DFT results

FeMn2CSn (space group P4/mmm), at a pressure of 8 GPa | PBE | volume change: -3.826 %
GeSi3C3Sn (space group P3m1), at a pressure of 1.5 GPa | rev-vdW-DF2 | volume change: -1.819 %
CsKClI (space group P4/mmm), at a pressure of 1 GPa | PBEsol | volume change: -6.728 %
Mo3NbS7Se (space group P3m1), at a pressure of 2 GPa | PBE+D3(BJ) | volume change: -3.306 %
Ge5STe4 (space group I4/mmm), at 4 GPa | PBE | volume change: -6.822 %
Al4As3Sb (space group R3m), at a pressure of 8 GPa | PBE | volume change: -9.905 %
Ga2InP3 (space group R3), at a pressure of 4.5 GPa | PBE | volume change: -5.591 %
TaO2F (space group P4_2/mmc), at a pressure of 6 GPa | PBE | volume change: -3.031 %